{"compound": "BeHg₃S₄", "space_group": "I-42m, no. 121", "system": "p-type transport", "method": "r²SCAN + spin-orbit coupling", "remark": "The undoped crystal's own electrons and holes change the coefficient by 10 μV/K or more up to 10¹⁸ per cm³ at 900 K, and the second set's often at heavier doping and lower temperature too. Those values hang on the gap, and on giving electrons and holes the same relaxation time. r2SCAN usually makes a gap too narrow. HSE06 gives these bands a gap of 1.38 eV", "Seebeck coefficient (1e+18 cm⁻³ doping, 900 K) [uV/K]": 251, "Seebeck coefficient (1e+19 cm⁻³ doping, 900 K) [uV/K]": 547, "Seebeck coefficient (1e+20 cm⁻³ doping, 900 K) [uV/K]": 361, "Seebeck coefficient (1e+21 cm⁻³ doping, 900 K) [uV/K]": 179}
{"compound": "AgCSO₃F₃", "space_group": "R-3, no. 148", "method": "r²SCAN+rVV10", "remark": "without LO-TO splitting", "highest optical phonon frequency at Γ [cm-1]": 1195}